Calculated properties

We ran DFT (r2SCAN) on RaSr2PdO5 (space group Immm) (+0.8% uniaxial strain along [010]) and found that its maximum first-shell Ra–neighbour separation r_max is 3.040 Å and its mean lateral strain ε_lat is -0.169 %.